First-principles data

Q: What does r²SCAN give for SrZn2PAs (P4mm)?
A: The average electron effective mass is 0.21 m_e.

Task: estimate the optB88-vdW result for tetragonal hafnium germanate (I41/a).
Answer: average electron effective mass 0.75 m_e

Task: estimate the GGA-PBEsol result for ZrTi3O8 (C222) (+2.4% shear strain between [100] and [010]) (remark: doubtful: the cells may differ in a second way, such as a distortion that only some of them made, so their differences needn't come from the stated change).
Answer: average electron effective mass 0.67 m_e

Task: estimate the GGA-PBEsol result for cubic Laves phase Au2Na (-1.5% [110] uniaxial strain).
Answer: theoretical energy band gap 0.00 eV